Calculated properties

Bi4 Se1 Te2 (R-3m, rhombohedral), -0.8% uniaxial deformation along [1-100] by PET-OMAD-S+D3(BJ) (machine-learned potential) (remark: without LO-TO splitting) => maximum zone-center phonon frequency (no LO-TO splitting) 138 cm^-1
YScGa4N6 (Cm), +2.4% biaxial strain in the (001) plane by GLLB-SC => electron effective mass m* 0.37 m_e
inverse spinel Mg2SnO4 (Imma), +3% shear strain between [010] and [001] by PBE => calculated minimum direct band gap 2.538 eV
In1 Pt2 Sb1 (Pmn21, orthorhombic) by rev-vdW-DF2 => average volume per atom 20 Å³ per atom
ordered Ge0.5Si0.5O2 (P21/c, monoclinic), +1% uniaxial deformation along [010] by r2SCAN => calculated energy gap 3.7 eV
ordered CdSe0.25Te0.75 (R3m, rhombohedral) by PBEsol => average volume per atom 33 Å³ per atom
PbSb (P4/mmm) by PET-OMat-S (machine-learned potential) => lowest q = 0 optical phonon frequency ν_opt (minus sign if imaginary) -26.15 cm^-1
Cu1 Pd3 (Cmmm, orthorhombic), (001) biaxial strain, ε_∥ = +1.6%, ε_⊥ = 0 by PW91 => density of states N(E) averaged over approximately E_F ± 0.2 eV 1.117 states/eV per atom, mean carrier speed at the Fermi energy 3.310 10⁵ m/s
Al1 Ga1 N3 Y1 (Cm, monoclinic), +0.75% uniaxial deformation along [001] by PBE => calculated minimum direct band gap 2.666 eV
ordered AlAs0.5Sb0.5 (P3m1, trigonal) by PBEsol => lowest q = 0 optical phonon frequency ν_opt (minus sign if imaginary) 51.81 cm^-1
Ga1 N6 Sc2 Y3 (P3m1, trigonal), +1.6% isotropic strain within the (11-20) plane by PBEsol => average volume per atom 13 Å³ per atom
Fe5 Mn1 Se6 (P-3m1, trigonal), +1.2% isotropic strain within the (0001) plane by MACE-MPA-0 (machine-learned potential) => strain energy E_s 1.634 meV/atom, average in-plane stress (σ_xx + σ_yy)/2 (tensile > 0) 1.279 GPa
AgCoNbO4 (P4322) by PBE+U => largest local spin magnetic moment μ_spin 2.700 μ_B
Ge1 Sb2 Se4, sheet, uniaxially strained in-plane by -2%, normal to a shortest lattice vector by LDA (remark: doubtful) => electron affinity χ 4.7 eV
O2 Pb1 Zn1 (P4mm, tetragonal) by rev-vdW-DF2 (remark: doubtful) => hole effective mass (harmonic mean over directions) 0.834 m_e
O6 Sn1 Sr2 Ti1 (I4/m, tetragonal) by rigid-ion Morse (force field) (remark: doubtful: this method may have relaxed the cell to another structure than the given one) => lowest q = 0 optical phonon frequency ν_opt (minus sign if imaginary) 26.69 cm^-1